DFT results

Q: What does LAK on r2SCAN geometries give for an O atom (bonded to 1 In, 1 Ga and 2 Zn at 1.86 to 2.24 Å) in melt-quenched amorphous InGaZnO4 (quench rate 3 K/ps) (quenched, defect-free, sample ID 8) (remark: such values missed their lab check; a learned potential made the glass)?
A: The electric quadrupole coupling constant C_Q of the O-17 nucleus is 2.62 MHz.